Computed values

BaMgVF6 (space group P-31c, #163) (temperature: 300 K) was studied in r2SCAN+U, where its cubic anharmonic force as a percentage of the harmonic force at classical thermal displacements equals 22, its percentage of the inverse lifetime of heat-carrying phonons due to four-phonon collisions equals 11 and its coherence contribution to lattice thermal conductivity in percent equals 19.
Within r2SCAN, Mg3ZnO4 (space group Cm, #8) (temperature: 300 K) is found to have a cubic anharmonic force as a percentage of the harmonic force at classical thermal displacements of 19, a percentage of the inverse lifetime of heat-carrying phonons due to four-phonon collisions of 5 and a coherence contribution to lattice thermal conductivity in percent of 1.
CaLa2S4 (space group I-42d, #122) (temperature: 600 K) was studied in r2SCAN, where its cubic anharmonic force as a percentage of the harmonic force at classical thermal displacements equals 22, its percentage of the inverse lifetime of heat-carrying phonons due to four-phonon collisions equals 15 and its coherence contribution to lattice thermal conductivity in percent equals 32.
Within r2SCAN, SrTeO4 (space group Pbcn) (at 600 K) is found to have a cubic anharmonic force as a percentage of the harmonic force at classical thermal displacements of 18, a percentage of the inverse lifetime of heat-carrying phonons due to four-phonon collisions of 12 and a coherence contribution to lattice thermal conductivity in percent of 19.
RbAs (space group P212121, #19) (temperature: 300 K) was studied in r2SCAN+rVV10, where its cubic anharmonic force as a percentage of the harmonic force at classical thermal displacements equals 27, its percentage of the inverse lifetime of heat-carrying phonons due to four-phonon collisions equals 10 and its coherence contribution to lattice thermal conductivity in percent equals 20.
spinel ZnAl2Se4 (temperature: 600 K) was studied in r2SCAN, where its cubic anharmonic force as a percentage of the harmonic force at classical thermal displacements equals 24, its percentage of the inverse lifetime of heat-carrying phonons due to four-phonon collisions equals 10 and its coherence contribution to lattice thermal conductivity in percent equals 11.
Y2ScAlO6 (space group P21/c, #14) (temperature: 600 K) was studied in r2SCAN, where its cubic anharmonic force as a percentage of the harmonic force at classical thermal displacements equals 18, its percentage of the inverse lifetime of heat-carrying phonons due to four-phonon collisions equals 10 and its coherence contribution to lattice thermal conductivity in percent equals 22.
Within r2SCAN+rVV10, BaY2S4 (space group Pnma, #62) (temperature: 300 K) is found to have a cubic anharmonic force as a percentage of the harmonic force at classical thermal displacements of 17, a percentage of the inverse lifetime of heat-carrying phonons due to four-phonon collisions of 4 and a coherence contribution to lattice thermal conductivity in percent of 6.
Within r2SCAN, GeSiO4 (space group I-4, #82) (temperature: 600 K) is found to have a cubic anharmonic force as a percentage of the harmonic force at classical thermal displacements of 19, a percentage of the inverse lifetime of heat-carrying phonons due to four-phonon collisions of 51 and a coherence contribution to lattice thermal conductivity in percent of 10.
HgIn4As4Se (space group R3m) (at 600 K) was studied in r2SCAN+rVV10, where its cubic anharmonic force as a percentage of the harmonic force at classical thermal displacements equals 28, its percentage of the inverse lifetime of heat-carrying phonons due to four-phonon collisions equals 42 and its coherence contribution to lattice thermal conductivity in percent equals 11.
Ga4SnO7 (space group Pmn21, #31) (temperature: 600 K) was studied in r2SCAN, where its cubic anharmonic force as a percentage of the harmonic force at classical thermal displacements equals 24, its percentage of the inverse lifetime of heat-carrying phonons due to four-phonon collisions equals 32 and its coherence contribution to lattice thermal conductivity in percent equals 25.
Within r2SCAN+rVV10, Ga2Te3 (space group Imm2, #44) (temperature: 300 K) is found to have a cubic anharmonic force as a percentage of the harmonic force at classical thermal displacements of 19, a percentage of the inverse lifetime of heat-carrying phonons due to four-phonon collisions of 14 and a coherence contribution to lattice thermal conductivity in percent of 1.